substrate-free ZrO₂ film 6 cation layers thick, cut parallel to the (101) plane of the tetragonal P42/nmc crystal, indexing cell: 3.6 × 3.6 × 5.2 Å, surfaces: bare, defects per 45 Å² cell: 2 Lu_Zr and 1 V_O, dopant position: second cation layer
functional: PBEsol on r2SCAN+rVV10 geometries
remark: the same calculation in r2SCAN+rVV10 missed its lab check; the doped film is only metastable with the dopants in the middle
segregation energy from the film's middle (negative if favorable): -0.417 eV per Lu